[PET-OMat-S (machine-learned potential)] BaEu4Na intermetallic (P4/mmm): bulk modulus K = 12 GPa
[hybrid DFT (HSE06)] Ti3NbRu4 intermetallic (P4/mmm) (remark: doubtful: it includes the strain energy of another functional's geometry): ΔH_f = -0.85 eV atom⁻¹
[DFT-LDA] As1 Cd1 In1 Te1 (R3m): average volume per atom = 29.8 Å3/atom
[DFT (PBEsol)] In4GaAl3As8 (indium gallium aluminum arsenide) (I-4m2): average volume per atom = 25.3 Å3/atom
[AM05] YInCu2Te4 (P2/m) (remark: doubtful: it includes the strain energy of another functional's geometry): ΔH_f = -0.46 eV atom⁻¹
[rVV10] S1 Se5 Ti1 Zr2 (Cm), 0.5 GPa (remark: without LO-TO splitting): highest-frequency Γ mode without LO–TO splitting = 299 1/cm
[sX-LDA] CuAgZnSiSe4 (I-4): alloy formation enthalpy from the I-42m parent compounds Cu2ZnSiSe4 and Ag2ZnSiSe4 = 6.277 meV atom⁻¹
[DFT (PBEsol)] F2 H1 Tl1 (R-3m), under uniaxial strain of -1% in the [0001] direction: lowest optical phonon frequency at Γ (imaginary shown as negative) = 76.35 1/cm, direction-averaged optical dielectric constant = 2.463, orientationally averaged refractive index in the long-wavelength limit = 1.569, birefringence n_∥ − n_⊥ relative to the optic axis = -0.032
[BLYP] RhAg4 intermetallic (I4/m), under uniaxial strain of +1.2% in the [001] direction: average volume per atom = 18.3 Å3/atom
[DFT (PBEsol)] Ta2NbPt intermetallic (Fm-3m): stiffness matrix element C44 = 104.2 GPa, unscreened plasma energy averaged over polarisation directions = 5.066 eV, ρ × λ (directional average) = 8.393 10⁻¹⁶ Ω m², Poisson's ratio from the Hill-averaged bulk and shear moduli = 0.330, isotropic aggregate V_P = 4.668 km s⁻¹, transverse elastic wave velocity in the polycrystal = 2.352 km s⁻¹
[OFR2] TiIr intermetallic (Cmcm): ΔH_f = -0.91 eV atom⁻¹
[hybrid DFT (HSE06)] NiAuSn intermetallic (I4/mmm), under uniaxial strain of -0.75% in the [100] direction: calculated band gap E_g = 0.00 eV
[r²SCAN+D3(BJ)] Al5 In2 P3 Sb4 (R3m): average volume per atom = 26.6 Å3/atom
[DFT (r2SCAN)] Ag3NbS2Te2 (Cmm2): volumetric mass density = 5.069 g/cc, average nearest-neighbor distance ⟨d_NN⟩ = 2.504 Å, unit-cell parameter a = 8.478 Å, b lattice parameter = 9.157 Å, lattice parameter c = 6.210 Å, average distance from Te to its 4 nearest neighbors = 2.748 Å
[DFT (PBEsol)] La6Te4SO (C2/m), at 4 GPa: average DOS within approximately ±0.4 eV of the Fermi level = 0.550 states/eV per atom
[PET-MAD-S 1.6+D3(BJ) (machine-learned potential)] Fr2TlGaCl6 (francium thallium gallium chloride) (Fm-3m): isotropic shear modulus μ (Hill approximation) = 11.28 GPa, modulus of elasticity (Hill average) = 29.38 GPa, stiffness matrix element C11 = 52.04 GPa, stiffness matrix element C12 = 11.17 GPa, stiffness matrix element C44 = 7.40 GPa, Poisson's ratio from the Hill-averaged bulk and shear moduli = 0.302